formula & method & remark & result \\
\hline
Ti$_3$AlN(111) on trigonal La$_2$O$_3$(0001) & r2SCAN+rVV10 & this method failed a lab check: work of separation & work of separation per unit area 2.07 J/m² \\
ThSe(100) on FeAl$_6$(100) & r2SCAN+rVV10 & - & work of separation per unit area 1.52 J/m²; minimum distance across the interface d$_{min}$ 2.63 Å; work function difference (ThSe minus FeAl$_6$) -1.36 eV \\
Pmc21 AlGaN2(010) on Fm-3m Rh(100) & r2SCAN+rVV10 & an idealized interface; this method failed its lab check & reciprocal of the relaxed-ion interface capacitance per unit area -1.1 m²/F; EOT increase with ions allowed to relax -0.4 Å \\
P-3m1 Ag2F(10-10) on I4/mcm Zr2Si(001) & r2SCAN+rVV10 & - & work of separation per unit area 3.69 J/m²; minimum distance across the interface d$_{min}$ 2.15 Å; work function difference (Ag$_2$F minus Zr$_2$Si) 0.97 eV \\